First-principles data

LDA gives Al3Ir2Mg (P4/mmm, no. 123) a density of states N(E) averaged over approximately EF ± 0.2 eV of 0.296 states/eV per atom.